When substitutional Li on the Ga site (LiGa) in gallium phosphide (GaP) (net spin 1 μB at charge -1 and 0 μB at charge -2) is calculated with DFT-r2SCAN (remark: depends on the cell's size; this method missed its lab check), the transition level ε(−/2−) measured from the VBM is 0.33 eV and the transition level ε(−/2−) measured down from the CBM is 1.52 eV.
When Sc on Si's site in alpha-quartz SiO2 (P3221) is calculated with DFT-HSE06 (remark: less sure for a partly filled d or f shell; a charge may not be stable; the carriers may be the host's own; the host's gap may be too narrow; not checked against measurements), the transition level ε(+/0) measured from the VBM is 1.29 eV and the transition level ε(+/0) measured down from the CBM is 6.53 eV.
We ran DD-r²SCAN on substitutional Zn on the Al site (ZnAl) in aluminum arsenide (AlAs) (in its lowest form at each charge) (remark: not checked against measurements) and found that its transition level ε(0/−) measured from the VBM is 0.22 eV, its pressure coefficient of the (0/-1) charge transition level with respect to the valence band edge is 1 meV/GPa and its pressure coefficient of the depth of the (0/-1) charge transition level below the conduction band edge is -19 meV/GPa.
When substitutional Te on the O site (TeO) in bixbyite indium oxide (Ia-3, No. 206) (net spin 1 μB at charge +3 and 0 μB at charge +2, in a metastable form at charge +3) is calculated with HISS (remark: it has rearranged away from the named sites; one charge is never the lowest (negative U); this method missed its lab check), the transition level ε(3+/2+) measured from the VBM is 1.13 eV and the transition level ε(3+/2+) measured down from the CBM is 2.41 eV.
When Fe_Hf in free-standing monolayer 1T-HfSe2 is calculated with r²SCAN+rVV10 (remark: a shallow level, mostly set by the cell's size; depends on the cell's size; such values missed their lab check), the transition level ε(0/−) measured from the VBM is 0.19 eV, the transition level ε(0/−) measured down from the CBM is 0.76 eV and the charge-state transition energy E(0/-1) on the absolute vacuum scale is -5.71 eV.
When C on O's site next to Sn on Hf's site in monoclinic HfO2 (P21/c) (on the O site with 4 Hf neighbours at a mean 2.20 Å, net spin 1 μB at charge -1 and 0 μB at charge -2) is calculated with DD-r²SCAN (remark: one charge is never the lowest (negative U)), the transition level ε(−/2−) measured from the VBM is 3.56 eV and the transition level ε(−/2−) measured down from the CBM is 3.02 eV.
We ran DFT-HSE06 on substitutional B on the Si site adjacent to substitutional C on the Si site (BSi–CSi) in beta-silicon nitride (net spin 0 μB at charge -1 and 1 μB at charge -2) (remark: the pair isn't bound at some charges) and found that its transition level ε(−/2−) measured from the VBM is 4.40 eV and its transition level ε(−/2−) measured down from the CBM is 1.37 eV.
We ran DD-r²SCAN on substitutional Be on the Ga site adjacent to a vacant N site (BeGa–VN) in gallium nitride (GaN) (net spin 0 μB at charge +2 and 1 μB at charge +1) (remark: one charge is never the lowest (negative U)) and found that its transition level ε(2+/+) measured from the VBM is 1.34 eV and its transition level ε(2+/+) measured down from the CBM is 2.35 eV.
We ran DFT-HSE06 on substitutional Mo on the Sn site (MoSn) in α-tin monoxide (P4/nmm, No. 129) (remark: an unsure finite-size correction; less sure for a partly filled d or f shell; this method missed its lab check) and found that its transition level ε(+/0) measured from the VBM is 0.12 eV and its transition level ε(+/0) measured down from the CBM is 0.21 eV.
We ran DD-RSH-CAM on substitutional Ni on the In site (NiIn) in InAl3As4 (P-43m, No. 215) (an ordered alloy) (remark: may be too deep; less sure for a partly filled d or f shell; this method missed its lab check) and found that its transition level ε(0/−) measured from the VBM is 0.22 eV and its transition level ε(0/−) measured down from the CBM is 2.03 eV.
We ran r²SCAN with HSE06 band edges on Au in an interstitial position (Au_{i}) in Ga7AlAs8 (F-43m, No. 216) (an ordered alloy) (remark: a lower state may be missing; spin-orbit coupling matters here, and is left out; less sure for a partly filled d or f shell) and found that its transition level ε(+/−) measured from the VBM is 1.20 eV and its transition level ε(+/−) measured down from the CBM is 0.28 eV.
When substitutional Pd on the Hf site (PdHf) in HZO (HfZrO4) (P-1, No. 2) (an ordered alloy) is calculated with DD-RSH-CAM (remark: less sure for a partly filled d or f shell), the transition level ε(3−/4−) measured from the VBM is 6.13 eV and the transition level ε(3−/4−) measured down from the CBM is 0.40 eV.
When substitutional B on the La site (BLa) in rhombohedral lanthanum aluminate (R-3c, No. 167) is calculated with r²SCAN with HSE06 band edges + a polaron self-interaction correction (remark: r2SCAN misplaces the host's 4f levels; a lower state may be missing; the host's gap may be too narrow), the transition level ε(+/0) measured from the VBM is 0.70 eV and the transition level ε(+/0) measured down from the CBM is 4.62 eV.
When substitutional Zr on the Al site (ZrAl) in GaAl3P4 (P-43m, No. 215) (an ordered alloy) is calculated with DFT-HSE06 (remark: less sure for a partly filled d or f shell; this method missed its lab check), the transition level ε(+/0) measured from the VBM is 1.60 eV and the transition level ε(+/0) measured down from the CBM is 0.70 eV.
We ran r²SCAN with HSE06 band edges + a polaron self-interaction correction on substitutional K on the B site (KB) in Al7BN8 (Cm, No. 8) (an ordered alloy) (remark: not converged with the cell's size; the host's gap may be too narrow) and found that its transition level ε(−/2−) measured from the VBM is 1.76 eV and its transition level ε(−/2−) measured down from the CBM is 3.32 eV.
When Pb on Cd's site in zinc-blende CdTe (F-43m) (net spin 0 μB at charge +2 and 1 μB at charge +1) is calculated with DFT-HSE06, the transition level ε(2+/+) measured from the VBM is 0.07 eV and the transition level ε(2+/+) measured down from the CBM is 1.45 eV.
We ran DD-r²SCAN on Al on a lattice site adjacent to Zn on a lattice site (AlSi–ZnSi) in silicon (Si) (net spin 1 μB at charge 0 and 0 μB at charge -1) (remark: depends on the cell's size) and found that its transition level ε(0/−) measured from the VBM is 0.20 eV and its transition level ε(0/−) measured down from the CBM is 0.95 eV.
We ran HSE06 + a hydrogenic model with r²SCAN's band mass on Ca on Bi's site in rhombohedral Bi2Se3 (R-3m) (remark: spin-orbit coupling matters here, and is left out; this method missed its lab check) and found that its transition level ε(0/−) measured from the VBM is 0.00 eV and its transition level ε(0/−) measured down from the CBM is 0.84 eV.
When B on Ga's site in GaAl7N8 (Cm) (an ordered alloy) is calculated with DFT-HSE06 (remark: the host's gap may be too narrow), the transition level ε(+/0) measured from the VBM is 0.49 eV and the transition level ε(+/0) measured down from the CBM is 4.74 eV.
We ran DFT-HSE06 on Sr on B's site in cubic BAs (F-43m) (remark: not converged with the cell's size; not checked against measurements) and found that its transition level ε(+/0) measured from the VBM is 0.37 eV and its transition level ε(+/0) measured down from the CBM is 1.46 eV.
When Ba on Al's site in Al8SbAs7 (F-43m) (an ordered alloy, on the 16e site with 4 As neighbours at a mean 2.48 Å) is calculated with DD-RSH-CAM (remark: a charge may not be stable; this method missed its lab check), the transition level ε(+/0) measured from the VBM is 0.26 eV, the transition level ε(+/0) measured down from the CBM is 1.52 eV, the transition level ε(0/−) measured from the VBM is 0.80 eV and the transition level ε(0/−) measured down from the CBM is 0.98 eV.
We ran r²SCAN+rVV10 with HSE06 band edges + a hydrogenic model with r²SCAN's band mass on Li in an interstitial position (Li_{i}) in rock-salt lead selenide (remark: a lower state may be missing; spin-orbit coupling matters here, and is left out; this method missed its lab check) and found that its transition level ε(+/0) measured from the VBM is 0.72 eV and its transition level ε(+/0) measured down from the CBM is 0.00 eV.
We ran r²SCAN with HSE06 band edges on substitutional W on the Ga site (WGa) in luzonite-type Ga3AlAs4 (an ordered alloy) (remark: spin-orbit coupling matters here, and is left out; less sure for a partly filled d or f shell) and found that its transition level ε(+/0) measured from the VBM is 0.98 eV, its transition level ε(+/0) measured down from the CBM is 0.69 eV, its transition level ε(0/−) measured from the VBM is 1.51 eV and its transition level ε(0/−) measured down from the CBM is 0.16 eV.
When substitutional As on the Si site adjacent to substitutional Be on the Si site (AsSi–BeSi) in 4H-silicon carbide (in its lowest form at each charge) is calculated with DFT-r2SCAN (remark: its two charges lie on unlike sites or axes; not checked against measurements), the transition level ε(0/−) measured from the VBM is 0.49 eV, the pressure coefficient of the (0/-1) charge transition level with respect to the valence band edge is -3 meV/GPa and the pressure coefficient of the depth of the (0/-1) charge transition level below the conduction band edge is 5 meV/GPa.